We ran HSE06 on chalcopyrite silver indium diselenide (space group I-42d) (+0.5% (110) biaxial strain) and found that its out-of-plane strain normal to (110) is -0.487 %.

When Hf1 P2 V3 (space group I4mm) (-0.75% (110) biaxial strain) is calculated with r2SCAN, the out-of-plane strain normal to (110) is 0.352 %.

We ran r2SCAN on Ru5 Si4 Ta1 (space group P4/mmm) (-1.5% (110) biaxial strain) and found that its out-of-plane strain normal to (110) is 1.600 %.

When ZrNi2Si2 (space group I4/mmm) (-2.25% biaxial strain in the (110) plane) is calculated with r2SCAN, the out-of-plane strain normal to (110) is 2.269 %.

When anatase-type zirconium oxide (+1.2% (110) biaxial strain) is calculated with r2SCAN, the out-of-plane strain normal to (110) is -1.528 %.

When Ca1 H6 Mg2 (space group P4/mmm) (+2.4% (110) biaxial strain) is calculated with r2SCAN, the out-of-plane strain normal to (110) is -1.186 %.

We ran PBEsol on Bi1 Pb2 Sr1 (space group P4/mmm) (-1.6% (110) biaxial strain) and found that its out-of-plane strain normal to (110) is 1.477 %.

When solid hydrogen peroxide (HO) (space group P41212) (+1.6% (110) biaxial strain) is calculated with HSE06+D3, the out-of-plane strain normal to (110) is -0.856 %.

We ran r2SCAN on lithium orthoniobate (Li3NbO4) (space group I4/mmm) (+0.75% (110) biaxial strain) and found that its out-of-plane strain normal to (110) is -0.340 %.

We ran r2SCAN on zinc(II) oxide (ZnO) (space group I4cm) (-3% (110) biaxial strain) and found that its out-of-plane strain normal to (110) is 2.614 %.

We ran r2SCAN on β-Sn (space group I41/amd) (-2% biaxial strain in the (110) plane) and found that its out-of-plane strain normal to (110) is 1.493 %.

When Bi2 O1 S2 (space group P4/nmm) (-1.5% (110) biaxial strain) is calculated with HSE06+D3, the out-of-plane strain normal to (110) is 0.523 %.

When RuIn3 (space group P42/mnm) (-2.4% biaxial strain in the (110) plane) is calculated with r2SCAN, the out-of-plane strain normal to (110) is 1.762 %.

When Ni1 Ru2 Y3 (space group P4/mmm) (+2% (110) biaxial strain) is calculated with r2SCAN, the out-of-plane strain normal to (110) is -1.793 %.

We ran r2SCAN on Co1 Ge2 Hf1 (space group P4/nmm) (+4.5% (110) biaxial strain) and found that its out-of-plane strain normal to (110) is -2.085 %.

When AcAgOSe (space group P4/nmm) (+0.5% biaxial strain in the (110) plane) is calculated with r2SCAN, the out-of-plane strain normal to (110) is -0.368 %.